Formula; Space group; Theory; Magnetic moment per atom [μB/atom]; experimental value
MnNiRhSn; F-43m; GGA-PBE; 1.1; MnNiRhSn (L2_1 Heusler, Fm-3m): saturation moment per atom 1.01 μB
cubic perovskite CsSrF3; -; HSE06 hybrid DFT; 0.0; -